Calculated properties

Compound, Symmetry, Case, Functional, Remark, Result
gas-phase dissociative electron attachment e⁻ + Nb(NtBu)Br3 → NbBr3 + NtBu⁻, -, -, ωB97M-V//ωB97X-D3(BJ), not checked against measurements; the double hybrid and the other functionals disagree, "Eth (thermochemical, 0 K) 5.19 eV"
first intermediate in the aqueous cleavage of the Ti-N bond of Ti(OOH)(OH)2-NHTi(OH)3 (a cluster model of titanium nitride in peroxide) by HO2⁻ (keeping its O-O bond), -, "3 further explicit waters, etchant at 1 mol/L, a path on which the metal first binds the new group; at this point: with the bond whole and a new group other than water on the metal", B3LYP-D4/C-PCM, -, length of the Ti–N bond to the leaving group 2.144 Å
electron-impact dissociative attachment of WClBr₃ gas forming WClBr₂ and Br⁻, -, -, CCSD(T)//ωB97X-D3(BJ), not checked against measurements, "Eth (thermochemical, 0 K) -0.09 eV"
amorphous HfO₂ with 6.7 OH groups/nm², -, "surface O atom (bonded to H and Hf, and to Mo of the adsorbate; 1.9 Å below the adsorbate-free surface's top heavy atom) beside intact adsorbed MoO2Cl2, adsorbate coverage of 0.84 per nm²", PBEsol ΔSCF on r²SCAN+rVV10 geometries, "its lab check passed, but had no case like this; one small patch, and a learned potential made the glass", BE(O 1s) relative to E_vac of the surface prior to adsorption (single-line experimental calibration) 536.31 eV; EB(O 1s) − EB(substrate O 1s) 1.80 eV
vacuum-separated Hf₀.₅Zr₀.₅O₂ (101) slab containing 8 cation planes and constructed from the non-centrosymmetric orthorhombic structure (space group Pca2_1), -, "polar axis along c, alternating Hf and Zr planes, 2 H₂O adsorbed per 37 Å² surface cell on each side", PBEsol on r²SCAN+rVV10 geometries, not checked against measurements; it may have no barrier to the lower form; sensitive to the arrangement of H; only metastable, vacuum level difference between the polar faces (positive minus negative) -2.76 eV
gaseous NiOI, -, name: iodooxonickel, ωB97M-V without VV10//ωB97X-D3(BJ), not checked against measurements, isotropic static electronic polarizability 10.3 Å³
isolated Mg⁰–Rb⁰ atom pair, -, "μ < 0 if Rb is δ−, lowest-energy electronic solution found", scalar-relativistic r²SCAN, -, permanent dipole moment (PDM) at R = 1.1 Å 5.35 D; permanent dipole moment (PDM) at R = 1.2 Å 5.68 D; permanent dipole moment (PDM) at R = 1.3 Å 5.90 D; permanent dipole moment (PDM) at R = 1.4 Å 6.06 D; permanent dipole moment (PDM) at R = 1.5 Å 6.19 D; permanent dipole moment (PDM) at R = 1.6 Å 6.34 D
bare Mo(110), -, "reaction Mo(PhEt)2 → C16H19Mo* + H* (by C-H scission; Mo(PhEt)2 = bis(ethylbenzene)molybdenum) at a full inhibitor layer of acetylacetone (enol) (bound by Hacac → C5H7O2* + ½ H2; 3.3 per nm²), 1.54 nm² cell", r²SCAN+rVV10, -, d(C–H) of the reacting pair at the TS 1.55 Å; d(H–Mo) of the reacting pair at the TS 1.92 Å; d(C–Mo) of the reacting pair at the TS 2.71 Å
β-Si₃N₄(0001) substrate with reactive-site densities of 6.0 NH₂/nm² and 6.0 NH/nm², -, "reaction N-H* + GaEt3 → N-GaEt2* + C2H6 (first ligand exchange), periodic surface cell, 1.50 nm²", ωB97M-V//r²SCAN+rVV10 with a CCSD(T) cluster correction, not checked against measurements, "adsorption energy before reaction, E(adsorbed) − E(separated) -1.27 eV; overall reaction energy, from separated reactants to separated products -0.99 eV; pre-desorption reaction energy, from separated reactants to adsorbed products -1.31 eV; desorption energy of the gaseous product 0.31 eV"
zircon-type HfSiO₄, -, interstitial W atom (Wᵢ), DD-RSH-CAM, "a lower state may be missing; spin-orbit coupling matters here, and is left out; less sure for a partly filled d or f shell; this method missed its lab check", transition level ε(5+/3+) measured from the VBM 3.61 eV; transition level ε(5+/3+) measured down from the CBM 5.25 eV; transition level ε(3+/2+) measured from the VBM 4.37 eV; transition level ε(3+/2+) measured down from the CBM 4.49 eV; transition level ε(2+/+) measured from the VBM 5.61 eV; transition level ε(2+/+) measured down from the CBM 3.26 eV
gas-phase ligand exchange between Co(CH₂CHCH₂)(CO)₃ and AlH₃ to form CoH(CO)₃ and AlH₂(CH₂CHCH₂), -, -, transition-state theory with Eckart tunneling on PBE0-D3(BJ)//ωB97X-D3(BJ), not checked against measurements, "log10 k at 100 °C (high-pressure limit, k in cm³ molecule⁻¹ s⁻¹) -18.8; log10 k at 200 °C (high-pressure limit, k in cm³ molecule⁻¹ s⁻¹) -17.5; log10 k at 300 °C (high-pressure limit, k in cm³ molecule⁻¹ s⁻¹) -16.7; log10 k at 400 °C (high-pressure limit, k in cm³ molecule⁻¹ s⁻¹) -16.1"
Pd_3 cluster on monolayer MoS₂, -, most stable isomer not lying flat on the surface, r²SCAN+rVV10, -, shortest Pd-Pd bond length in the cluster 2.51 Å; distance to the nearest surface S atom 2.30 Å; total Bader charge of the cluster 0.25 e; net spin magnetisation of the cluster by Hirshfeld partitioning 1.7 Bohr magnetons; adhesion energy relative to the free cluster frozen in its supported geometry (positive = bound) 2.89 eV
a-InGaZnO₄, -, "Zn atom (neighbours O at 1.90, 1.96 and 1.98 Å; nearest metal Zn at 3.14 Å; 2.8 Å from the defect) at interstitial H (charge +1; as a hydroxyl; nearest metals Zn at 2.3 Å, Ga at 2.4 Å, Zn at 2.8 Å, In at 3.0 Å and Ga at 3.1 Å)", r2SCAN, "not checked against measurements; a learned potential made the glass; the structure isn't a minimum in HSE06; includes a lasting rearrangement of the glass; without the cell's charged background, about 0.2 eV higher per unit of positive charge; with the core hole its sign may differ", "initial-state Zn 1s core-level shift (CLS) from the mean Zn binding energy in the defect-free film 0.45 eV; Zn 1s binding energy shift without final-state effects, relative to the same atom in the absence of the defect 0.42 eV"
Ru, P63/mmc, "free-standing 0.7 nm thick (10-10) film, 6 atomic layers, both faces Ru-terminated and cut 0.78 Å above the next layer, with 8.7 Cl atoms/nm² adsorbed in an ordered layer on the top face, 300 K, current along [0001]", r2SCAN, "not checked against measurements; magnetic here, unlike the bulk, perhaps spuriously; functionals differ widely on its moments; the adsorbed atoms are so close that they probably repel and overlap", "width-normalised Sharvin conductance GSh/W 8.26 G₀/nm; conductance per unit cross-section in the ballistic limit 0.910 ×10¹⁵ S/m²; Sharvin conductance per unit area relative to the bulk value 0.541; relative conductivity σ/σ_bulk (constant-τ approximation, same τ for both) 0.271; percentage of ballistic conductance carried by majority-spin electrons 49 %; G_bal/G_bal,clean along the same crystal direction 0.803"
ZnO, -, "Li-F pair (Li_Zn–F_O), in the q = 0 charge state", r2SCAN, "such values missed their lab check, which had only other elements", "mean initial-state Zn 2p binding energy shift of 3 atoms at 2.7 Å from the defect centre, relative to the pristine crystal 0.50 eV; mean initial-state Zn 2p binding energy shift of 2 atoms at 3.3 Å from the defect centre, relative to the pristine crystal -0.15 eV; mean initial-state Zn 2p binding energy shift of 2 atoms at 3.8 Å from the defect centre, relative to the pristine crystal -0.19 eV; mean initial-state Zn 2p binding energy shift of 2 atoms at 4.0 Å from the defect centre, relative to the pristine crystal -0.18 eV"
cassiterite (SnO₂), -, Co substituting for Sn (Co_Sn), HSE06, a charge may not be stable; a further charge may be stable; this method missed its lab check, minimum stable charge q_min -2 e